CIPS (CuInP2S6): calculated and measured properties

### Polarization
| source | value | notes |
|---|---|---|
| r2SCAN+rVV10, at 0 K, by one route | 4.3 μC/cm² | calculated |
| expt. | 3.01 μC/cm² | spontaneous polarisation, monoclinic layered, single crystal, 298 K, bulk crystal, out-of-plane polarisation |